Calculated properties

Q: What does HSE06 give for CdGa₂SiO₆ (R3)?
A: The atomic volume is 9.9 A^3/atom.

Q: What does r²SCAN give for MgAs2 (I4122)?
A: The bulk modulus is 43 GPa.

Task: estimate the r²SCAN result for tantalum pentoxide (Pmmn) ((001) in-plane biaxial strain of -1%).
Answer: total energy per atom referenced to zero strain 4.373 meV/atom and mean in-plane stress σ_∥ (positive = tensile) -5.085 GPa

Q: What does SCAN+rVV10 give for ZrTaVSi₆ (P2)?
A: The density of electronic states g(E) within roughly 0.2 eV on either side of the Fermi level is 0.254 states/eV per atom.

Task: estimate the DSH result for LiYTe2 (R-3m).
Answer: calculated band-gap energy 1.59 eV

Task: estimate the HSE06+D3(BJ) result for 1T-silicon ditelluride (uniaxial strain ∥ [112̄0]: +1%).
Answer: lowest zone-center optical phonon frequency (negative if imaginary) 87.79 1/cm

Q: What does r2SCAN-L give for InAl₄P₂Sb₃ (Cm)?
A: The atomic volume is 26.2 A^3/atom.

Task: estimate the HSE06 result for Mg₂SSe (P3m1).
Answer: calculated band-gap energy 3.88 eV